Simulation summary

According to r²SCAN, Ti6O in P-31c has a bulk modulus of 141 GPa.

According to r²SCAN+rVV10, BaIn2I6 in R3 has a bulk modulus of 9 GPa.

At the r²SCAN level, Pd2Tl in Pnma shows a bulk modulus of 129 GPa.

According to r²SCAN, Hf4N3 in I4/mmm has a bulk modulus of 237 GPa.

At the r²SCAN level, Pd7Au4Cd in P-1 shows a bulk modulus of 164 GPa.

At the r²SCAN+rVV10 level, Rb2SnO3 in Cmcm shows a bulk modulus of 54 GPa.

At the r²SCAN level, Ca3Fe2Zr2SiO12 in I41/acd shows a bulk modulus of 128 GPa.

According to r²SCAN, Y2Sc2Ga2O in I4/mmm has a bulk modulus of 87 GPa.

At the r²SCAN level, Ti2AlB2 in P-6m2 shows a bulk modulus of 166 GPa.

At the r²SCAN+rVV10 level, stannite-type Cu2ZnSiSe4 shows a bulk modulus of 75 GPa.

According to r²SCAN+rVV10, InSb3S6 in P21/m has a bulk modulus of 29 GPa.

According to r²SCAN+rVV10, full-Heusler Sr2AuBi has a bulk modulus of 41 GPa.